Calculated properties

Within r2SCAN+rVV10, Na2Si4O9 (space group P-1) is found to have a formation energy of -2.83 eV/atom.
InPaN2 (space group R-3m) was studied in DFT-r2SCAN, where its formation energy equals -0.98 eV/atom.